Calculated properties

At the CCSD(T)//ωB97X-D3(BJ) level, the gas-phase dissociative ionization e⁻ + BMe2 → BMe + CH3⁺ + 2 e⁻ (remark: not checked against measurements) shows a thermochemical threshold at 0 K of 12.85 eV.

According to DD-PBE0, hydrogen interstitial (H_i) in a-In-Ga-Zn-O with In:Ga:Zn = 10:1:1 (mean across samples, E<sub>F</sub> at CBM, reservoir ½H<sub>2</sub>) (remark: a learned potential made the glass; not checked against measurements) has an E<sub>f</sub> at the most stable site (q = +1) of -1.42 eV and an E<sub>form</sub> at the most stable site (q = -1, hydride only for q = -1) of 0.46 eV.

At the HSE06 ΔSCF on r²SCAN+rVV10 geometries level, a surface Ti atom (bonded to 5 O, and to O of the adsorbate; 1.5 Å below the adsorbate-free surface's top heavy atom) beside the adsorbed product of the step O-Ti(OiPr)3* + H2O → O-Ti(OH)(OiPr)2* + iPrOH (earlier: Ti(OiPr)4 binds at O-H and loses OiPr as iPrOH) on hydroxylated anatase TiO2(001), with 4.7 terminal OH per nm² (coverage 0.78 per nm²) (remark: its lab check passed, but had no case like this; the real surface's full reconstruction is left out; the product may have lower forms; less sure for a transition metal in a compound) shows a Ti 2p3/2 relative binding energy (substrate line set to zero) of -0.22 eV.

At the ωB97M(2)//PBE0-D3(BJ) level, the gas-phase reaction cyclo[CH2CH2CH2CH2CH2] → cyclo[CH2CH2CH2CH2CH] + H shows a ΔH_298K of reaction of 403.4 kJ/mol.

At the HSE06 on r²SCAN geometries level, a recoil event initiated on the silicon sublattice of cubic Si [Fd-3m] (144-atom simulation box at 0 K, one trajectory at recoil energy 13.1 eV, 4 bonded Si neighbours, knock-on along [-0.46 -1 -0.53] at 60° to the direction towards one of them, Si atom 4.4 Å forward along the recoil axis and 0.8 Å off it) (remark: not checked against measurements) shows a highest potential energy of any trajectory frame, referenced to the ideal crystal of 11.68 eV.

According to LAK on r²SCAN geometries, an O atom (bonded to 3 In and 1 Zn; 3.79 Å from the defect) at interstitial H (charge -1; as a hydroxyl; nearest metals Ga at 2.4 Å, Zn at 2.5 Å, In at 3.1 Å, Ga at 3.4 Å and Zn at 3.7 Å) in amorphous oxide with a metal composition of In:Ga:Zn = 1:3:2 (remark: such values missed their lab check; a learned potential made the glass; it may ionize in a larger cell; metals trap two of the electrons, and in HSE06 such forms are almost never as stable as charge +1) has a ¹⁷O C_Q of 2.32 MHz.

According to B2GP-PLYP-D3(BJ)//ωB97X-D3(BJ), the gas-phase ion-pair formation e⁻ + c-C5H10 → C5H9⁺ (SMILES [CH]1CCCC1) + H⁻ + e⁻ (parent molecule: cyclopentane) (remark: not checked against measurements) has a thermochemical threshold at 0 K of 10.57 eV.

At the HSE06 on r²SCAN+rVV10 geometries level, the BN monolayer supported on a polar α-In<sub>2</sub>Se<sub>3</sub>-like Ga<sub>2</sub>Se<sub>3</sub> monolayer (√7×√7 on √3×√3 cells, rotated by 11°, the polar layer strained to fit, the polar layer's dipole towards BN, which lies on its fourfold side) (remark: not checked against measurements) shows an E<sub>VBM</sub>(BN) − E<sub>VBM</sub>(polar layer) of -1.327 eV and an E<sub>v</sub> of BN (vacuum level below the polar layer set to zero) of -8.029 eV.

At the optB88-vdW//rev-vdW-DF2 level, the elementary step Hf(NH)Cl<sub>3</sub>* → HfNCl<sub>3</sub>* + H* at the Hf/N-terminated (100) surface of HfN (remark: the same calculation in rev-vdW-DF2 missed its lab check; the program warned about an electronic state) shows an energy barrier for the surface reaction from the adsorbed initial state of 1.79 eV.

According to r²SCAN + a Boltzmann size-effect model, 6R-CaSi<sub>2</sub> ((10-11)-oriented single crystal, current in the (10-11) plane at 90° to [-12-10], completely diffuse boundary scattering at the surfaces) (remark: not checked against measurements; its bulk resistivity comes from a calculation that missed its lab check) has a square-wire resistivity at 295 K and 5 nm linewidth of 97.8 uOhm cm, a square-wire resistivity at 295 K and 10 nm linewidth of 63.6 uOhm cm and a square-wire resistivity at 295 K and 20 nm linewidth of 45.6 uOhm cm.

At the rev-vdW-DF2 level, SiH<sub>3</sub>N(CH<sub>3</sub>)<sub>2</sub> adsorbed on the Si-terminated Mo<sub>5</sub>Si<sub>3</sub>(110) surface (remark: this method missed its lab check on binding energies; some starts fell apart, so it may be short-lived) shows an adsorption free energy in the harmonic approximation at 200 °C and 10 Pa of -0.19 eV, an adsorption free energy in the harmonic approximation at 300 °C and 10 Pa of 0.08 eV and an adsorption free energy in the harmonic approximation at 400 °C and 10 Pa of 0.34 eV.

According to LAK on r²SCAN geometries, an O atom (bonded to 1 In and 3 Zn; 2.87 Å from the defect) at interstitial H (charge +1; as a hydroxyl; nearest metals Ga at 2.4 Å, Zn at 2.6 Å, Zn at 2.7 Å, Zn at 2.8 Å and Ga at 3.2 Å) in amorphous oxide with a metal composition of In:Ga:Zn = 1:3:6 (remark: such values missed their lab check; a learned potential made the glass) has a ¹⁷O C_Q of 1.79 MHz.

According to r2SCAN, an O vacancy holding one H in amorphous In-Ga oxide (In:Ga = 1:2) (charge 0, with H bonded to In at 1.79 Å, In at 2.27 Å, and 2.29 Å from the nearest O) (remark: a learned potential made the glass) has a H Bader charge of -0.40 e.

At the detailed balance with unit sticking on rev-vdW-DF2 level, C<sub>2</sub>H<sub>2</sub> adsorbate on Al-terminated γ-TiAl (110) (remark: this method missed its lab check on binding energies) shows a log10(k<sub>des</sub>/s⁻¹) at 200 °C of -11.0, a log10(k<sub>des</sub>/s⁻¹) at 300 °C of -6.1 and a log10(k<sub>des</sub>/s⁻¹) at 400 °C of -2.7.

According to HSE06, Sb adatom on free-standing monolayer 2H-WS<sub>2</sub> has a charge state with the lowest formation energy at midgap E<sub>F</sub> of 0.00 e, a most positive thermodynamically stable charge of 1 e and a lower end of the range of stable charges of 0.00 e.

According to HSE06 on r²SCAN geometries, an In atom (neighbours O at 2.07, 2.12, 2.13, 2.16 and 2.29 Å; nearest metal Zn at 3.11 Å; 5.38 Å from the defect) at an O vacancy holding one H (charge 0; as H on metal; the missing O was bonded to 2 Ga and 2 Zn; nearest metals Zn at 1.4 Å, Ga at 1.9 Å, Ga at 2.3 Å, Zn at 2.6 Å and Zn at 3.0 Å) in amorphous In-Ga-Zn oxide (In:Ga:Zn = 1:1:4) (remark: not checked against measurements; a learned potential made the glass; this method's Ga and In couplings were 30 to 70% too small in two measured radicals; the isotropic part lacks core polarization; this form is never the stable one in HSE06) has a ¹¹⁵In Fermi contact hyperfine coupling of -35.4 MHz, a weakest principal hyperfine coupling to the indium-115 nucleus of -34.1 MHz, a ¹¹⁵In A-tensor principal value (middle by absolute value) of -34.3 MHz and an A<sub>max</sub>(¹¹⁵In) (hyperfine principal value of largest magnitude) of -37.8 MHz.

At the a mean-field microkinetic model on RPBE//rev-vdW-DF2 (worse than guessing on published processes) level, thermal ALD of CoSi2 on Si-terminated CoSi2(111) from Co2(CO)8, then SiHCl3, then H2 (doses: 10 Pa for 2 s then 100 Pa for 10 s then 100 Pa for 10 s, with 5 s purges) (remark: this model missed its lab check; growth from the precursor alone may be false; the model has no sink for the precursor's carbon, so any that stays limits growth; no growth of CoSi2; that may be false, as this functional puts deposition too far uphill) shows a net GPC (Co, 200 °C) of 0.00 atoms/nm² and a net GPC (Si, 200 °C) of 0.00 atoms/nm².

At the r²SCAN on r²SCAN+rVV10 geometries level, a surface N atom (bonded to H and 3 Ti, and to Hf of the adsorbate; 0.1 Å above the adsorbate-free surface's top heavy atom; one of 2 alike) beside the adsorbed product of the step N-H* + Hf(NMe2)4 → N-Hf(NMe2)3* + HNMe2 on (111) surface of TiN with a full NH overlayer where the next nitrogen layer would lie (adsorbed at an areal density of 1.08/nm²) (remark: an idealized termination; the product may have lower forms) shows a ground-state Bader charge of N of -1.57 e, a Bader charge on N in the core-hole state, including the charge of the hole of -1.38 e and a difference between the highest and lowest initial-state N 1s shifts of like atoms of 0.06 eV.

At the ωB97M-V//r²SCAN+rVV10 level, the reaction [C6H5S]* + Hf(NMe2)4 → NMe2* + [C6H5S]Hf(NMe2)3 (Hf(NMe2)4 = tetrakis(dimethylamido)hafnium) at a full inhibitor layer of benzenethiol (bound by PhSH + OH* → C6H5S* + H2O; 4.2 per nm²), less one molecule per cell, on a-HfO<sub>2</sub> slab with 6.7 surface OH per nm² (1.19 nm² supercell) (remark: not checked against measurements; from a constrained structure, not a true saddle; one patch of a glass that a learned potential made; the true top may be higher) shows an E<sub>TS</sub> relative to the separated reactants of -0.90 eV and a reaction barrier from the adsorbed state of 0.17 eV.

According to r²SCAN+rVV10, one Ag atom adsorbed on 6% biaxially tensile-strained free-standing pristine monolayer 1H-MoS<sub>2</sub> (remark: not checked against measurements) has a barrier to cross the sheet from its landing position of 2.46 eV.

At the r²SCAN with HSE06 band edges level, the point defect Pd<sub>Ge</sub> in tetragonal ordered Ge<sub>0.25</sub>Si<sub>0.75</sub> [P-4m2] (ordered alloy) (remark: this method missed its lab check on levels) shows a zero-phonon energy for electron capture at a centre of charge +1 of 0.68 eV, an E<sub>rel</sub> (e⁻ capture at q = +1) of 0.14 eV, a mean phonon energy E<sub>ph</sub> for capture of an electron by the +1 charge state of 30 meV, a lower bound to the Huang-Rhys S factor for electron capture at a centre in charge state +1 of 4.6, a classical barrier for nonradiative electron capture in the +1 charge state of 0.52 eV and a PL band width W(300 K) for electron capture by the +1 state of 0.21 eV.

According to RPBE, the iridium adatom on the Si termination of MnP-type IrSi(011) (unreconstructed surface, lowest-energy termination) (remark: the same calculation in r2SCAN missed its lab check on pure metals' adatoms; the perfect crystal would probably distort at 0 K; a lower path may exist; the crystal distorts easily, so it may depend on the cell; may not be converged with the cell's size) has a Q<sub>∥</sub> (E<sub>f</sub> + E<sub>m</sub>) for diffusion parallel to [100], stoichiometric crystal at 300 °C of 2.61 eV.

According to r²SCAN-D4/SMD//B3LYP-D4, the aqueous cleavage of the Si-C bond of Si(OH)3-C(SiH3)3 (a cluster model of SiC or SiCO) by acid hydrolysis with H3O⁺ (3 further explicit waters, etchant at 1 mol/L, an alternative to the lowest path found, direct path with no adduct) (remark: this method missed its lab check; probably too high, as the hydronium must stay beside the bond) has a Gibbs free energy barrier at 25 °C (largest rise from the reactants or any preceding minimum) of 165.2 kJ/mol.

At the r2SCAN level, Cu migration by the interstitial mechanism in zinc-blende GaP [F-43m] (path: the lowest for long-range travel, charge +1) (remark: not checked against measurements) shows a migration energy E<sub>m</sub> at ΔV/V<sub>0</sub> = -1.5% (hydrostatic) of 0.479 eV, a migration energy E<sub>m</sub> at ΔV/V<sub>0</sub> = +1.5% (hydrostatic) of 0.488 eV, a migration energy at -2% biaxial strain in the (001) plane for the most favorable orientation of 0.463 eV, a migration energy at +2% biaxial strain in the (001) plane for the most favorable orientation of 0.472 eV, an E<sub>m</sub> under [110] uniaxial stress at -1% strain (most favourable orientation) of 0.474 eV and an E<sub>m</sub> under [110] uniaxial stress at +1% strain (most favourable orientation) of 0.479 eV.